crystal & symmetry & functional & result \\
\hline
Hg$_{3}$HfSe$_{2}$Cl$_{6}$ & #14 & r2SCAN+rVV10 & Hg 5d orbital occupancy per atom 9.9; barycentre of the filled part of the Hg 5d band referenced to the valence band edge E$_{v}$ -5.46 eV; Hf 5d orbital occupancy per atom 2.4; Se 4p orbital occupancy per atom 4.6; barycentre of the filled part of the Se 4p band referenced to the valence band edge E$_{v}$ -1.81 eV; Cl 3p orbital occupancy per atom 5.5 \\
cesium rubidium iron bromide CsRbFeBr$_{4}$ & #2 & r2SCAN+U+rVV10 & separation of the two highest valence bands in the VBM spin channel 0.01 eV \\
Mg-Ti-Pd compound MgTiPd$_{14}$ & #123 & r2SCAN & main component V$_{zz}$ of the EFG tensor at Mg -0.04 ×10²¹ V/m²; main component V$_{zz}$ of the EFG tensor at Ti -1.02 ×10²¹ V/m²; asymmetry parameter of the electric field gradient at Ti 0.00; magnitude of the Ti quadrupole coupling constant 6.11 MHz; highest nuclear quadrupole resonance frequency of titanium 1.31 MHz \\
Ta3Ni2Pt3 & Immm & r2SCAN & bulk resistivity times mean free path along the axis where the product is largest 17.5 ×10⁻¹⁶ Ω m² \\
RbGa$_{3}$(SeO$_{3}$)$_{2}$F$_{6}$ & #186 & r2SCAN & ⟨V$_{Bader}$⟩(Rb) 28.9 Å^3; ⟨V$_{Bader}$⟩(Ga) 6.6 Å^3; ⟨V$_{Bader}$⟩(Se) 16.1 Å^3; ⟨V$_{Bader}$⟩(O) 15.2 Å^3; ⟨V$_{Bader}$⟩(F) 14.2 Å^3 \\
lithium rhodium zirconium oxide Li$_{4}$RhZrO$_{6}$ & #5 & r2SCAN & ⟨V$_{Bader}$⟩(Li) 3.0 Å^3; ⟨V$_{Bader}$⟩(Rh) 10.8 Å^3; ⟨V$_{Bader}$⟩(Zr) 9.8 Å^3; ⟨V$_{Bader}$⟩(O) 13.6 Å^3 \\
La-Pt-Zn compound LaPt$_{2}$Zn$_{2}$ & #139 & r2SCAN & shortest Pt–Zn bond length 2.58 Å; shortest La–Pt bond length 3.17 Å \\
potassium tin oxide K$_{4}$SnO$_{3}$ & #61 & r2SCAN & E$_{form}$ -1.48 eV/atom \\
Y$_{2}$Sc$_{2}$CBi$_{2}$ & #139 & r2SCAN & bulk modulus K 75 GPa \\
LiTi2N3 & Immm & r2SCAN shifted to the HSE06 gap & long-wavelength refractive index 3.38; optical permittivity ε$_{opt}$ 11.4; optical constant n at 589 nm 4.25; Δn(λ → ∞) 0.323; birefringence value (Δn) at λ = 589 nm 0.704; direct absorption onset at α = 1 μm⁻¹ 1.85 eV \\
CaPd2Ag10 & Fmmm & r2SCAN & C$_{abs}$/V of a small sphere in water (400–700 nm) 33 μm²/μm³; C$_{abs}$/V of a small sphere in water (700–1350 nm) 3.1 μm²/μm³ \\
hafnium titanium aluminum nitride Hf$_{2}$TiAlN & #123 & r2SCAN & reflection dip wavelength λ$_{dip}$ 660 nm; dip reflectivity R$_{dip}$ 45 % \\